Q: What does r²SCAN+rVV10 give for tetragonal CaIBr (space group No. 87)?
A: The calculated minimum direct energy gap is 4.63 eV.